First-principles data

At the PET-OMat-S (machine-learned potential) level, TiSi6C7 [R3m] (uniaxial strain ∥ [0001]: -1.5%) shows an E_strained − E_unstrained of 3.489 meV atom⁻¹ and an axial stress under uniaxial loading (tensile positive) of -6.885 GPa. At the EAM (force field) level, Fe7Ni [Im-3m] (+1.5% uniaxial strain along [110]) shows an E_strained − E_unstrained of 1.623 meV atom⁻¹ and an axial stress under uniaxial loading (tensile positive) of 2.985 GPa.